Calculated properties

| Formula | System | Method | Remark | on-site force constant of Pt along the softest direction [eV/Å²] | Middle eigenvalue of the on-site force-constant matrix of Pt [eV/Å²] | Largest eigenvalue of the on-site force-constant matrix of Pt [eV/Å²] |
|---|---|---|---|---|---|---|
| ZnO | platinum on the zinc site (Pt<sub>Zn</sub>), neutral, 2 unpaired electrons, off-centre Pt | PBEsol | sensitive to a small gap between the defect's levels | 8.5 | 8.7 | 18.7 |